Calculated properties

Task: estimate the r2SCAN result for Cr2Pd9Pt in P4/mmm.
Answer: d_NN(Cr–Pd) 2.73 angstrom, nearest-neighbour Pd–Pd distance 2.74 angstrom and d_NN(Pd–Pt) 2.75 angstrom

Q: What does r2SCAN+rVV10 give for Hg4TeSe2S in I-42m?
A: The average QTAIM atomic volume of Hg is 27.4 Å³, the average QTAIM atomic volume of Te is 38.0 Å³, the average QTAIM atomic volume of Se is 30.7 Å³ and the average QTAIM atomic volume of S is 26.5 Å³.

Q: What does HSE06 give for NaZn2GaO4 in I-42m?
A: The calculated E_g (direct) is 3.35 eV and the calculated band gap including spin-orbit coupling is 3.35 eV.

Q: What does r2SCAN+rVV10 give for CsEuBi in P4/nmm?
A: The spin splitting between the valence band edges is 0.96 eV and the spin splitting between the conduction band edges is 0.03 eV.